Simulation summary

With r²SCAN, we obtain for a Ru-for-Sn substitution (RuSn) in LN-type ZnSnO₃ (1 in 8) (remark: doubtful: the run may have ended in a false, metastable or unconverged electronic or spin state) a substitution energy of 2.96 eV. With GGA-PBEsol, we obtain for an Al-for-Fe substitution (AlFe) in tetragonal YFeIrSi₂ (I-4m2) (1 in 5) a substitution energy of 0.52 eV. Calculations on S substituting for Se in Pb2SeTe (Pmm2) (1 in 8) with HSE (remark: doubtful: it includes the strain energy of another functional's geometry) yield a substitution energy of 0.22 eV. With LDA, we obtain for a Sn-for-Mg substitution (SnMg) (4-fold site) in hexagonal Mg₉Si₅ (P6₃/m) (1 in 18) (remark: doubtful: it includes the strain energy of another functional's geometry) a substitution energy of 1.06 eV. With r²SCAN, we obtain for Zn substituting for Ga (5-fold site) in La2Cu4Ga3Sn (C222) (1 in 9) (remark: doubtful: it includes the strain energy of another functional's geometry) a substitution energy of 0.72 eV. With GGA-PBEsol, we obtain for Sr substituting for Ca in CaNi2P2O8 (R-3) (1 in 4) a substitution energy of -0.63 eV. Calculations on V substituting for Ge in Ag2ZnGeTe4 (I-4) (1 in 4) with BEEF-vdW (remark: doubtful: it includes the strain energy of another functional's geometry) yield a substitution energy of 0.12 eV. With GGA-PBEsol, we obtain for Cr substituting for Ir in L10 VIr (P4/mmm) (1 in 16) a substitution energy of 1.52 eV.